Within PBEsol, Mg2SiGeSb4 (space group No. 82) is found to have an average volume per atom of 30 Å³/atom. BaSrC2O6 (space group P21/m) was studied in B1WC, where its calculated band gap E_g equals 6.2 eV.